Simulation summary

We ran r²SCAN on nickel interstitial migration in cuprite (cuprous oxide) (path: the lowest for long-range travel, charge +1) (remark: a rival form or path lies close; the supercell may bias an open shell's anisotropy; a doubtful electronic state; not checked against measurements) and found that its ΔP_min, lowest principal value of the transition-state elastic dipole tensor less the orientational average of the ground-state one (P > 0 for expansion) is -6.4 eV, its ΔP2 (ΔP1 ≤ ΔP2 ≤ ΔP3), principal values of the saddle-point elastic dipole minus the orientation-averaged ground-state dipole, positive = expansive is -4.7 eV and its largest principal value of the saddle-point elastic dipole tensor relative to the orientationally averaged ground-state dipole tensor (positive for lattice expansion) is -2.6 eV.
We ran PBEsol on argon interstitial migration in cubic gallium phosphide (path: the lowest for long-range travel, charge 0) (remark: not checked against measurements) and found that its ΔP_min, lowest principal value of the transition-state elastic dipole tensor less the orientational average of the ground-state one (P > 0 for expansion) is -3.8 eV, its ΔP2 (ΔP1 ≤ ΔP2 ≤ ΔP3), principal values of the saddle-point elastic dipole minus the orientation-averaged ground-state dipole, positive = expansive is -2.5 eV and its largest principal value of the saddle-point elastic dipole tensor relative to the orientationally averaged ground-state dipole tensor (positive for lattice expansion) is 10.5 eV.
When cobalt interstitial migration in bixbyite yttrium oxide (path: the lowest for long-range travel, charge +1) is calculated with PBEsol (remark: the supercell may bias an open shell's anisotropy; not checked against measurements), the ΔP_min, lowest principal value of the transition-state elastic dipole tensor less the orientational average of the ground-state one (P > 0 for expansion) is -4.7 eV, the ΔP2 (ΔP1 ≤ ΔP2 ≤ ΔP3), principal values of the saddle-point elastic dipole minus the orientation-averaged ground-state dipole, positive = expansive is 4.7 eV and the largest principal value of the saddle-point elastic dipole tensor relative to the orientationally averaged ground-state dipole tensor (positive for lattice expansion) is 6.2 eV.
We ran r²SCAN on manganese interstitial migration in zinc-blende SiGe (space group F-43m) (an ordered alloy, path: the lowest for long-range travel, charge 0) (remark: an unconfirmed saddle; not checked against measurements) and found that its ΔP_min, lowest principal value of the transition-state elastic dipole tensor less the orientational average of the ground-state one (P > 0 for expansion) is 1.8 eV, its ΔP2 (ΔP1 ≤ ΔP2 ≤ ΔP3), principal values of the saddle-point elastic dipole minus the orientation-averaged ground-state dipole, positive = expansive is 2.5 eV and its largest principal value of the saddle-point elastic dipole tensor relative to the orientationally averaged ground-state dipole tensor (positive for lattice expansion) is 3.5 eV.
When gold interstitial migration in rutile germanium dioxide (path: the lowest for long-range travel along one line, charge +1) is calculated with HSE06 (remark: not checked against measurements), the ΔP_min, lowest principal value of the transition-state elastic dipole tensor less the orientational average of the ground-state one (P > 0 for expansion) is -12.8 eV, the ΔP2 (ΔP1 ≤ ΔP2 ≤ ΔP3), principal values of the saddle-point elastic dipole minus the orientation-averaged ground-state dipole, positive = expansive is -3.0 eV and the largest principal value of the saddle-point elastic dipole tensor relative to the orientationally averaged ground-state dipole tensor (positive for lattice expansion) is 1.8 eV.
When helium interstitial migration in CuAu-type InGaAs2 (an ordered alloy, path: the lowest for long-range travel within one plane, charge 0) is calculated with PBEsol (remark: a rival form or path lies close; not checked against measurements), the ΔP_min, lowest principal value of the transition-state elastic dipole tensor less the orientational average of the ground-state one (P > 0 for expansion) is -1.6 eV, the ΔP2 (ΔP1 ≤ ΔP2 ≤ ΔP3), principal values of the saddle-point elastic dipole minus the orientation-averaged ground-state dipole, positive = expansive is 1.8 eV and the largest principal value of the saddle-point elastic dipole tensor relative to the orientationally averaged ground-state dipole tensor (positive for lattice expansion) is 2.3 eV.
When Co migration by the interstitial mechanism in HfO2 (space group Pca21) (path: the lowest for long-range travel along one line, charge 0) is calculated with r²SCAN (remark: the supercell may bias an open shell's anisotropy; not checked against measurements), the ΔP_min, lowest principal value of the transition-state elastic dipole tensor less the orientational average of the ground-state one (P > 0 for expansion) is -0.3 eV, the ΔP2 (ΔP1 ≤ ΔP2 ≤ ΔP3), principal values of the saddle-point elastic dipole minus the orientation-averaged ground-state dipole, positive = expansive is 5.9 eV and the largest principal value of the saddle-point elastic dipole tensor relative to the orientationally averaged ground-state dipole tensor (positive for lattice expansion) is 14.8 eV.
We ran HSE06 on lithium interstitial migration in zinc-blende ZnS (space group F-43m) (path: the lowest for long-range travel, charge +1) (remark: not checked against measurements) and found that its ΔP_min, lowest principal value of the transition-state elastic dipole tensor less the orientational average of the ground-state one (P > 0 for expansion) is -1.0 eV, its ΔP2 (ΔP1 ≤ ΔP2 ≤ ΔP3), principal values of the saddle-point elastic dipole minus the orientation-averaged ground-state dipole, positive = expansive is 1.4 eV and its largest principal value of the saddle-point elastic dipole tensor relative to the orientationally averaged ground-state dipole tensor (positive for lattice expansion) is 1.4 eV.
We ran RPBE on carbon interstitial migration in fcc gold (path: the lowest for long-range travel) (remark: the same calculation in PBEsol missed its lab check) and found that its ΔP_min, lowest principal value of the transition-state elastic dipole tensor less the orientational average of the ground-state one (P > 0 for expansion) is -3.3 eV, its ΔP2 (ΔP1 ≤ ΔP2 ≤ ΔP3), principal values of the saddle-point elastic dipole minus the orientation-averaged ground-state dipole, positive = expansive is 0.6 eV and its largest principal value of the saddle-point elastic dipole tensor relative to the orientationally averaged ground-state dipole tensor (positive for lattice expansion) is 0.6 eV.
When diffusion of platinum-site palladium via platinum vacancies in fcc platinum (path: the lowest for long-range travel) is calculated with RPBE (remark: a rival form or path lies close; the same calculation in PBEsol missed its lab check), the ΔP_min, lowest principal value of the transition-state elastic dipole tensor less the orientational average of the ground-state one (P > 0 for expansion) is 0.4 eV, the ΔP2 (ΔP1 ≤ ΔP2 ≤ ΔP3), principal values of the saddle-point elastic dipole minus the orientation-averaged ground-state dipole, positive = expansive is 3.1 eV and the largest principal value of the saddle-point elastic dipole tensor relative to the orientationally averaged ground-state dipole tensor (positive for lattice expansion) is 9.8 eV.
We ran HSE06 on silver interstitial migration in calcium fluoride (space group Fm-3m) (path: the lowest for long-range travel, charge +1) (remark: depends on the cell's size; an unconfirmed saddle; not checked against measurements) and found that its ΔP_min, lowest principal value of the transition-state elastic dipole tensor less the orientational average of the ground-state one (P > 0 for expansion) is -1.2 eV, its ΔP2 (ΔP1 ≤ ΔP2 ≤ ΔP3), principal values of the saddle-point elastic dipole minus the orientation-averaged ground-state dipole, positive = expansive is 8.2 eV and its largest principal value of the saddle-point elastic dipole tensor relative to the orientationally averaged ground-state dipole tensor (positive for lattice expansion) is 12.7 eV.
When antimony interstitial migration in α-beryllium oxide (path: the lowest for long-range travel within one plane, charge -1) is calculated with HSE06 (remark: a rival form or path lies close; not checked against measurements), the ΔP_min, lowest principal value of the transition-state elastic dipole tensor less the orientational average of the ground-state one (P > 0 for expansion) is -12.3 eV, the ΔP2 (ΔP1 ≤ ΔP2 ≤ ΔP3), principal values of the saddle-point elastic dipole minus the orientation-averaged ground-state dipole, positive = expansive is -4.7 eV and the largest principal value of the saddle-point elastic dipole tensor relative to the orientationally averaged ground-state dipole tensor (positive for lattice expansion) is 24.3 eV.
When antimony interstitial migration in hafnon (hafnium silicate) (path: the lowest for long-range travel along one line, charge -1) is calculated with r²SCAN (remark: a rival form or path lies close; not checked against measurements), the ΔP_min, lowest principal value of the transition-state elastic dipole tensor less the orientational average of the ground-state one (P > 0 for expansion) is -10.5 eV, the ΔP2 (ΔP1 ≤ ΔP2 ≤ ΔP3), principal values of the saddle-point elastic dipole minus the orientation-averaged ground-state dipole, positive = expansive is -0.6 eV and the largest principal value of the saddle-point elastic dipole tensor relative to the orientationally averaged ground-state dipole tensor (positive for lattice expansion) is 7.2 eV.
When Zr migration by the interstitial mechanism in Si2N2O (space group Cmc21) (path: the lowest for long-range travel along one line, charge +2) is calculated with HSE06 (remark: the supercell may bias an open shell's anisotropy; not checked against measurements), the ΔP_min, lowest principal value of the transition-state elastic dipole tensor less the orientational average of the ground-state one (P > 0 for expansion) is -2.3 eV, the ΔP2 (ΔP1 ≤ ΔP2 ≤ ΔP3), principal values of the saddle-point elastic dipole minus the orientation-averaged ground-state dipole, positive = expansive is 3.2 eV and the largest principal value of the saddle-point elastic dipole tensor relative to the orientationally averaged ground-state dipole tensor (positive for lattice expansion) is 7.9 eV.
When K migration by the interstitial mechanism in zinc-blende InP (space group F-43m) (path: the lowest for long-range travel, charge +1) is calculated with PBEsol (remark: the same calculation in r2SCAN missed its lab check), the ΔP_min, lowest principal value of the transition-state elastic dipole tensor less the orientational average of the ground-state one (P > 0 for expansion) is -6.2 eV, the ΔP2 (ΔP1 ≤ ΔP2 ≤ ΔP3), principal values of the saddle-point elastic dipole minus the orientation-averaged ground-state dipole, positive = expansive is 7.0 eV and the largest principal value of the saddle-point elastic dipole tensor relative to the orientationally averaged ground-state dipole tensor (positive for lattice expansion) is 7.0 eV.